With GGA-PBEsol, we obtain for the hop of a single Hf impurity into an adjacent Mo vacancy in cubic Mo (molybdenum) [#229] (2.73 Å jump with fractional vector 0.5, 0.5, 0.5) (remark: not checked against measurements) a forward hop barrier of 0.96 eV.
With rev-vdW-DF2, we obtain for SiH2CH3 adsorbed on Si-terminated C49-TiSi2(021) (axes a < c < b) (remark: this method missed its lab check) an energy of formation from CH₄(g), SiH₄(g) and H₂(g) of -0.82 eV.
With B2GP-PLYP-D3(BJ)//ωB97X-D3(BJ), we obtain for the gas-phase dissociative electron attachment e⁻ + AlMe2(StBu) → AlMe2 + StBu⁻ (remark: not checked against measurements) a minimum energy thermochemically required for the reaction at 0 K of 1.98 eV.
Calculations on tetragonal (P42/nmc) Hf₀.₅Zr₀.₅O₂:Fe with Fe at a cation-site fraction of 6.25% and compensating V_O at an O-site fraction of 1.56% (stress-free, one quasi-random Hf15Zr15Fe2O63 cell) with GGA-PBEsol (remark: the same calculation in r2SCAN+rVV10 missed its lab check) yield a total energy difference with respect to the polar Pca2_1 polymorph of 25.3 meV per formula unit.